{"compound": "hexagonal YRu2Hg3", "space_group": "P6/mmm", "method": "DFT (PBEsol)", "formation energy [eV per atom]": 0.22}
{"compound": "cubic NaRa2ReO6", "space_group": "Fm-3m", "method": "hybrid DFT (HSE06)", "calculated band gap [eV]": 3.25}
{"compound": "tetragonal ZrVNi2Ge4", "space_group": "P4mm", "method": "DFT (PBEsol)", "density of states within about 0.2 eV of the Fermi level [states/eV per atom]": 0.766, "spin polarisation near the Fermi level [%]": -5.13, "largest spin moment on one atom [μB]": 0.248}
{"compound": "rhombohedral double perovskite Ba2BiTaO6", "system": "pressure: 6 GPa", "method": "rSCAN", "remark": "doubtful", "hole mass (harmonic mean over directions) [m_e]": 0.395}
{"compound": "tetragonal Ta2CrRu", "space_group": "P4/mmm", "method": "hybrid DFT (HSE06)", "lowest optical phonon at the zone centre (negative if imaginary) [cm⁻¹]": 103.2}
{"compound": "trigonal Ga4P2AsSb", "space_group": "P3m1", "method": "r2SCANh", "calculated band gap [eV]": 0.42}
{"compound": "Sr4CaHg", "space_group": "P4/mmm", "method": "HSEsol", "density of states within about 0.2 eV of the Fermi level [states/eV per atom]": 0.920, "shear modulus (Hill average) [GPa]": 8.06, "Young's modulus (Hill average) [GPa]": 20.76, "elastic constant C11 [GPa]": 29.21, "elastic constant C12 [GPa]": 8.43, "elastic constant C13 [GPa]": 12.89}
{"compound": "orthorhombic TiRu6Si5", "space_group": "Cmmm", "method": "MACE-MPA-0 (machine-learned potential)", "remark": "without LO-TO splitting", "highest zone-center phonon [cm⁻¹]": 414}
{"compound": "Cd3BeSeTe3", "space_group": "P3m1", "method": "DFT (PBEsol)", "lowest optical phonon at the zone centre (negative if imaginary) [cm⁻¹]": 21.44}
{"compound": "monoclinic Al4N2PAs", "space_group": "Cm", "system": "keeping the Ga4N2PAs lattice", "method": "hybrid DFT (HSE06)", "density of states within about 0.2 eV of the Fermi level [states/eV per atom]": 0.035}
{"compound": "monoclinic LiNb13O33", "space_group": "C2/m", "method": "hybrid DFT (HSE06)", "calculated band gap [eV]": 3.29}
{"compound": "tetragonal LiNbIrAl", "space_group": "P4/nmm", "method": "PET-OMat-S (machine-learned potential)", "volume [Å³ per atom]": 15.4}
{"compound": "Sr2HfS4", "space_group": "Pbam", "method": "PET-OMAD-S (machine-learned potential)", "formation energy [eV per atom]": -1.95}
{"compound": "BAl4P4As", "space_group": "I-4", "method": "hybrid DFT (HSE06)", "electron effective mass [electron masses]": 0.31}
{"compound": "triclinic SbS3", "space_group": "P-1", "system": "keeping the VS3 lattice", "method": "HSE06+D3(BJ)", "calculated band gap [eV]": 0.00}
{"compound": "LiAlSiGeO6", "space_group": "P2", "system": "+0.5% biaxial strain in the (010) plane", "method": "DFT (r2SCAN)", "volume [Å³ per atom]": 13.9}
{"compound": "H-type La2Si2O7", "method": "DFT (PBEsol)", "remark": "without LO-TO splitting", "highest zone-center phonon [cm⁻¹]": 1005}
{"compound": "monoclinic TaPtGe", "space_group": "P2_1/m", "method": "DFT (PBEsol)", "lowest optical phonon at the zone centre (negative if imaginary) [cm⁻¹]": 66.05}
{"compound": "hexagonal CHF3", "space_group": "P6_3", "system": "pressure: 3 GPa", "method": "DD-r2SCANH", "calculated band gap [eV]": 16.21}
{"compound": "Zr3In2", "space_group": "R-3m", "method": "DFT (PBEsol)", "formation energy [eV per atom]": -0.25}
{"compound": "tetragonal MnPt4Ni5", "space_group": "P4/m", "method": "DFT (r2SCAN)", "calculated band gap [eV]": 0.00}
{"compound": "tetragonal CrHfF6", "space_group": "I4/mmm", "system": "pressure: 6 GPa", "method": "DFT (r2SCAN)", "magnetic moment [μB per atom]": 0.50}
{"compound": "monoclinic C6H6O4", "space_group": "P2_1", "system": "pressure: 4 GPa", "method": "optB88-vdW", "electron effective mass [electron masses]": 1.81}
{"compound": "BaRu2AsP", "space_group": "I4mm", "method": "HSE12s", "remark": "without LO-TO splitting", "highest zone-center phonon [cm⁻¹]": 377}